First-principles data

surface reaction CuCl(ads) + B(ads) → Cu(ads) + BCl(ads) on Cu(111)
functional: rev-vdW-DF2
remark: the saddle is only one stage's, and another may be higher; DFT didn't follow the whole path
Cu–Cl distance in the transition state, breaking bond: 2.12 Å
Cl-B bond length in the transition state (forming bond): 2.81 Å
magnitude of the TS imaginary frequency with the slab atoms held fixed: 79 cm-1
net Bader charge on the adsorbate in the activated complex: -0.15 e

reaction CuCl* → Cu* + Cl* on Al-terminated θ-CuAl2(001) precovered with 2.7 Al per nm², surface cell area 1.46 nm²
functional: rev-vdW-DF2
remark: the saddle has no imaginary mode on a rigid slab
Cu–Cl distance in the transition state, breaking bond: 3.19 Å
net Bader charge on the adsorbate in the activated complex: -2.30 e
ZPE correction to the forward barrier: 0.00 eV